DFT results

r2SCAN meta-GGA gives Pt4Al3Ga [Im-3m] a DOS within ~0.4 eV of EF of 0.322 states/eV per atom and an ω_max(Γ) of the simulation cell of 272.7 cm⁻¹. r²SCAN-L predicts that Hf8Rh2AgAu [I4/mmm, #139] has a DOS within ~0.4 eV of EF of 0.609 states/eV per atom. r2SCAN meta-GGA predicts that Li2PdCu9 [P-3m1, #164] has a DOS within ~0.4 eV of EF of 0.300 states/eV per atom, a Hill shear modulus of 44.14 GPa, a VRH-averaged elastic modulus E of 118.6 GPa, an ω_max(Γ) of the simulation cell of 427.5 cm⁻¹, an enthalpy of mixing ΔH_mix from the Pm-3m end members PdCu3 and LiCu3 of -4.194 meV atom⁻¹ and a Poisson's ratio νH in the Hill approximation of 0.344. MVS gives Co4NiPtGa6 [I4/mmm, #139] (at 15 GPa) a DOS within ~0.4 eV of EF of 0.389 states/eV per atom. PBEsol+SOC predicts that Sr2AlFeO6 [Fm-3m] (remark: not the ground state) has a DOS within ~0.4 eV of EF of 0.251 states/eV per atom, a largest local spin magnetic moment μ_spin of 2.154 Bohr magnetons and a maximum absolute local orbital moment of 0.004 Bohr magnetons. LAK gives magnesium silver antimonide [F-43m, #216] a DOS within ~0.4 eV of EF of 0.143 states/eV per atom. vdW-DF-cx predicts that Rh3As2 [P-4m2, #115] has a DOS within ~0.4 eV of EF of 0.603 states/eV per atom. DFT (PBEsol) predicts that Ta2WAl9 [Fmmm] has a DOS within ~0.4 eV of EF of 0.328 states/eV per atom, a Hill shear modulus of 100.7 GPa, a VRH-averaged elastic modulus E of 244.8 GPa, a Poisson's ratio νH in the Hill approximation of 0.216, an isotropic aggregate VP of 6.246 km s⁻¹ and a speed of sound (shear waves, polycrystal) of 3.761 km s⁻¹. HISS gives Ti8Fe2ZnCd [I4/mmm] a DOS within ~0.4 eV of EF of 0.467 states/eV per atom. AM05 gives Y3NiAg2 [C2/m, #12] a DOS within ~0.4 eV of EF of 0.750 states/eV per atom. r2SCAN meta-GGA gives Ag3Si [C2/m] a DOS within ~0.4 eV of EF of 0.321 states/eV per atom. BEEF-vdW gives La3PSe2 [C2/m, #12] a DOS within ~0.4 eV of EF of 0.573 states/eV per atom. HSE06 hybrid DFT predicts that In2AlGa3P4Sb2 [Cm] has a DOS within ~0.4 eV of EF of 0.028 states/eV per atom and an enthalpy of mixing ΔH_mix from the Cm end members InGa2P2Sb and InAl2P2Sb of 9.597 meV atom⁻¹. DFT (PBEsol) predicts that NbMoV2C2 [P4mm] has a DOS within ~0.4 eV of EF of 0.606 states/eV per atom and an ω_max(Γ) of the simulation cell of 720.8 cm⁻¹. DFT-LDA predicts that B2 RuHf has a DOS within ~0.4 eV of EF of 0.290 states/eV per atom. mBEEF predicts that PdIn2 [I4/mcm, #140] has a DOS within ~0.4 eV of EF of 0.374 states/eV per atom. DFT (PBEsol) gives Ba2CaGaO [P4/mmm, #123] a DOS within ~0.4 eV of EF of 0.517 states/eV per atom and an ω_max(Γ) of the simulation cell of 408.7 cm⁻¹. MS-B86bl gives CSi3 [Pmmn, #59] a DOS within ~0.4 eV of EF of 0.071 states/eV per atom. MS0 gives ordered Ti2BiSb2.5As0.5 [Amm2, #38] (+1.2% equibiaxial strain in (010)) a DOS within ~0.4 eV of EF of 0.434 states/eV per atom. r2SCAN meta-GGA predicts that AlB3N2As2 [Cmm2, #35] has a DOS within ~0.4 eV of EF of 0.207 states/eV per atom and an ω_max(Γ) of the simulation cell of 824.1 cm⁻¹. DFT (PBEsol) predicts that Pt3Rh [Pm-3m, #221] has a DOS within ~0.4 eV of EF of 1.566 states/eV per atom and an ω_max(Γ) of the simulation cell of 219.0 cm⁻¹. SG4 predicts that W2Ga [Fmmm] (remark: doubtful: the average over energy may be far from the value at the Fermi level itself, and can even change the other way) has a DOS within ~0.4 eV of EF of 0.659 states/eV per atom. optB88-vdW predicts that ZrTaC2 [P4mm, #99] (in the unit cell of TiTaC2) has a DOS within ~0.4 eV of EF of 0.256 states/eV per atom. r2SCAN meta-GGA gives CaLa2SnN [P4/mmm, #123] a DOS within ~0.4 eV of EF of 0.458 states/eV per atom.